PET-OMat-S (machine-learned potential) run on BaTaTe₃ (space group P6₃/mmc, hexagonal) finished: energy of formation = -0.82 eV per atom
MACE-MPA-0 (machine-learned potential) run on AuGaO2 (space group P4/mmm) (remark: doubtful: it includes the strain energy of another functional's geometry) finished: energy of formation = -0.48 eV per atom
PBE+D3(BJ) run on VWS₃Se (space group P3m1, trigonal) finished: density of states within about 0.2 eV of the Fermi level = 0.252 states/eV per atom, spin polarisation near the Fermi level = -28.69 %, largest spin moment on one atom = 0.646 μB
LDA run on WReS₄ (space group P6̄m2, hexagonal) finished: volume = 16.9 Å³ per atom
r2SCAN run on LiZn₂O₃ (space group C2/c, monoclinic), uniaxial strain ε = -2.4% along [010] finished: longest distance from Li to its first shell of neighbours = 2.200 Å
vdW-DF-cx run on vacancy-ordered double perovskite Cs2SnCl6 (space group Fm-3m), +1.2% biaxial strain in the (001) plane finished: mean electron mass = 0.55 electron masses
PBEsol run on La₂NCl₃ (space group Ibam, orthorhombic), ε_biax = -0.5% in the (001) plane finished: calculated band gap = 3.23 eV
PBE run on PbMnTe₂ (space group C2/m, monoclinic) finished: mean distance from the Pb site to its 6 nearest neighbours = 3.267 Å
r2SCAN run on BaSnTi₂O₆ (space group Pmm2, orthorhombic) (remark: doubtful: it includes the strain energy of another functional's geometry) finished: energy of formation = -2.95 eV per atom
r2SCAN run on MoS2, sheet, -1.5% uniaxial strain along a shortest lattice vector finished: energy relative to the unstrained cell = 2.997 meV/atom, uniaxial stress, positive in tension = -2.101 N/m
SevenNet-l3i5 (machine-learned potential) run on Ge₁₃Si (space group R3m, rhombohedral), ε_biax = +3% in the (101̄0) plane finished: energy relative to the unstrained cell = 13.38 meV/atom, mean in-plane stress, positive in tension = 2.912 GPa
r2SCAN run on Ba2SrHf3O9 (space group P4/mmm) finished: calculated band gap = 4.20 eV
PBE run on PtPd (space group R3̄m, rhombohedral), constrained to the FePd lattice finished: density of states within about 0.2 eV of the Fermi level = 1.651 states/eV per atom, mean Fermi velocity = 3.817 10⁵ m/s
LDA run on ordered In₀.₅Ga₀.₅Se, ultrathin sheet (remark: doubtful) finished: electron affinity = 4.60 eV
PBE run on Ti₃FeSi₄ (space group R3, rhombohedral) finished: energy of formation = -0.47 eV per atom
PBE run on NiRhZnSi (space group F4̄3m, cubic), under 6 GPa finished: density of states at the Fermi level = 0.511 states/eV per atom, mean Fermi velocity = 6.441 10⁵ m/s
PBE0 run on ZrSnSe₄ (space group P3̄m1, trigonal) finished: calculated band gap = 1.64 eV
PBE run on CaCu₅ (space group P6/mmm, hexagonal) finished: elastic constant C33 = 175.5 GPa, elastic constant C44 = 44.99 GPa, Poisson's ratio (Hill average) = 0.305, longitudinal speed of sound in a polycrystal = 4.755 km/s, transverse speed of sound in a polycrystal = 2.517 km/s, elastic Debye temperature = 337.2 K
PET-OMat-S (machine-learned potential) run on Fe₄CuNi₂ (space group R3̄m, rhombohedral) finished: volume = 11.6 Å³ per atom
HSE06@PBE run on SrAl₆ZrO₁₂ (space group C2, monoclinic) finished: calculated band gap = 5.31 eV
PW91 run on ZrPtSi2 (space group Pmc21) finished: density of states within about 0.2 eV of the Fermi level = 0.519 states/eV per atom
GFN1-xTB (tight binding) run on In₃GaNAs₃ (space group Pmm2, orthorhombic) (remark: without LO-TO splitting) finished: top optical phonon = 386 cm⁻¹
optB88-vdW run on Cs₄AlNbBr₁₂ (space group R3̄m, rhombohedral) (remark: doubtful: the gap is so narrow that the bands may be crossed or inverted) finished: calculated band gap = 0.11 eV
PET-MAD-S 1.6 (machine-learned potential) run on NbWMo₂ (space group Fm3̄m, cubic) finished: volume = 16.3 Å³ per atom
PBE+D3 run on K₄HF₃ (space group P4/mmm, tetragonal) finished: mean electron mass = 0.67 electron masses
PBE run on NbCr3O8 (space group Pm) finished: density = 4.577 g/cm³, mean distance to the nearest neighbour = 1.911 Å, lattice constant a = 4.816 Å, lattice constant b = 2.997 Å, lattice constant c = 9.477 Å, β of the conventional cell = 90.49 °
r2SCAN run on TiNbCN (space group Cm, monoclinic), ε_biax = -1.5% in the (001) plane finished: volume = 10.2 Å³ per atom
SevenNet-0 (machine-learned potential) run on RuCoNiGe₆ (space group P3m1, trigonal) finished: elastic constant C44 = 5.93 GPa
PBE run on ordered Ga₀.₅Al₀.₅N (space group P3m1, trigonal), (112̄0) biaxial strain, ε∥ = +2%, ε⊥ = 0 finished: energy relative to the unstrained cell = 11.68 meV/atom, mean in-plane stress, positive in tension = 8.413 GPa
PBE+D3(BJ) run on MoAsBr (space group R3m, rhombohedral) finished: elastic constant C13 = 22.87 GPa, elastic constant C33 = 69.72 GPa, elastic constant C44 = 24.67 GPa, Poisson's ratio (Hill average) = 0.223
LDA run on BaSnS₂ (space group P2₁/c, monoclinic) finished: mean electron mass = 0.35 electron masses
HSE06@PBE run on zincblende MgSe finished: calculated smallest direct gap = 3.421 eV [measured: band gap 4.05 eV (zinc blende, 300 K)]